DFT results

formula & symmetry & system & functional & remark & result \\
\hline
hexagonal BaPtBi & No. 187 & neutral H in an interstitial position ($\mathrm{H_{i}}$), supercell of 24 atoms & r2SCAN meta-GGA & - & greatest distance moved by any host atom 0.600 Å \\
tetragonal Y$_{4}$IrAg$_{3}$(110) slab & No. 123 & film 7.4 angstroms in thickness & r2SCAN meta-GGA & - & average nearest-neighbor distance ⟨d$_{NN}$⟩ 2.968 Å; slab thickness d between the centres of the outermost atoms 5.141 Å; shortest interatomic distance 2.762 Å \\
Pd8Au3 & - & (100) film, about 8 Å thick ({510} on the underlying cubic axes) & HSEsol & - & work function φ 5.2 eV \\
CaY2O4 & Fd-3m & - & HSE06 hybrid DFT & - & crystal density 4.247 g/cm3; average nearest-neighbor distance ⟨d$_{NN}$⟩ 2.279 Å; cell length a 9.589 Å; average distance between Ca and its 4 nearest neighbours 2.298 Å \\
orthorhombic Mg$_{2}$PtPd$_{3}$ & No. 65 & neutral B in an interstitial position ($\mathrm{B_{i}}$), supercell of 36 atoms & r2SCAN+D3(BJ)-ATM & - & electronic DOS in a window of about ±0.4 eV centered on the Fermi energy 0.402 states/eV per atom \\
trigonal Pb$_{2}$SnSTe$_{2}$ & No. 164 & N-for-S substitution ($\mathrm{N_{S}}$), 1/4 substitution & PET-MAD-S 1.6 (machine-learned potential) & - & ΔE$_{sub}$ 3.2 eV \\
tetragonal Pt$_{8}$Ge(100) slab & No. 139 & film 16.5 angstroms in thickness & HSE06 hybrid DFT & doubtful: it includes the strain energy of another functional's geometry & surface energy γ 1.7 J m-2 \\
monoclinic Ca$_{2}$RuIrSn$_{4}$ & No. 6 & - & DFT (PBEsol) & - & electronic DOS in a window of about ±0.4 eV centered on the Fermi energy 0.473 states/eV per atom \\